Computed values

| Formula | Space group | System | Method | Remark | Defect formation energy relative to the lowest-energy O site at the Au-rich limit where a native defect becomes spontaneous [eV] | Defect formation energy relative to the lowest-energy O site at the Al-rich limit where a native defect becomes spontaneous [eV] | Formation energy relative to the most stable O site, at the midpoint of the chemical potential range [eV] |
|---|---|---|---|---|---|---|---|
| AuAl$_{2}$ | Fm$\bar{3}$m, no. 225 | $\mathrm{O_{i}}$-$\mathrm{V_{Al}}$ complex | PBEsol | not checked against measurements; a lower pair with a displaced host atom isn't counted; a host atom left its site as it relaxed; only metastable, as the same atoms are lower as a pair | 1.17 | 2.85 | 1.60 |